Computed values

O interstitial in 1:4:1 (In:Ga:Zn) amorphous In-Ga-Zn oxide, at a site where it rests at charge 0 as a peroxide ion, with O bonded to In at 2.17 Å, In at 2.23 Å, and O bonded to Ga at 1.93 Å, Ga at 2.02 Å, Fermi level at the conduction band minimum, against ½O2 by DD-PBE0 (remark: a learned potential made the glass; not checked against measurements, and a related check on crystals missed; a single hole may be bound too weakly; one site in one model) => formation energy (charge -1) -0.33 eV
VN [P-6m2], neutral vanadium vacancy (Vac_V) by RPBE on r²SCAN geometries (remark: not checked against measurements) => formation energy (against bulk V) 4.03 eV
peroxy linkage formed by self-trapped holes (charge state +2) in an amorphous oxide of Ga and Zn in the atomic ratio 1:5, on atoms within a few Å of an O site at the top of the valence band, originally bonded to Zn at 1.93 Å, Zn at 2.01 Å, Zn at 2.04 Å, Zn at 2.08 Å, Fermi level at the conduction band minimum, against the perfect film by HISS (remark: a learned potential made the glass; not checked against measurements, and a related check on crystals missed; one site in one model) => formation energy (charge +2) 4.97 eV
CH₂ adsorbed on the Cu (111) facet by optB88-vdW//rev-vdW-DF2 (remark: the same calculation in rev-vdW-DF2 missed its lab check) => formation energy (against CH4(g) and H2(g)) 1.85 eV
an interstitial N2 molecule in amorphous Ga-Zn oxide (Ga:Zn = 1:2), at a site beside a void where it rests at charge 0 as an N2 molecule, with N bonded to no metal, and N bonded to Zn at 2.47 Å, Fermi level at the conduction band minimum, against N2 gas by r2SCAN (remark: a learned potential made the glass; not checked against measurements; without dispersion; one site in one model) => formation energy (charge 0) 0.65 eV
chlorine interstitial in low-density a-InGaZnO₄ with a density of 4.75 g cm⁻³, mean over sites, EF = Ec, versus ½Cl₂ by DD-PBE0 (remark: a learned potential made the glass; not checked against measurements) => formation energy (charge -1) -2.53 eV
substitutional F on the O site in amorphous In-Zn-O (In:Zn = 1:2), relative to half a molecule each of F₂ and O₂, electron chemical potential at the CBM, O site with original nearest neighbours Zn at 1.96, 2.03 Å and In at 2.06, 2.46 Å by HSE06 (relaxed in HSE06) (remark: a learned potential made the glass; not checked against measurements; one site in one model) => formation energy (charge -1) -0.05 eV
Mo(OH)Cl₄ adsorbed on the Mo (110) facet by r²SCAN+rVV10//rev-vdW-DF2 (remark: the same calculation in rev-vdW-DF2 missed its lab check; some starts fell apart, so it may be short-lived) => formation energy (against Mo(s), HCl(g), H2O(g) and H2(g)) -7.19 eV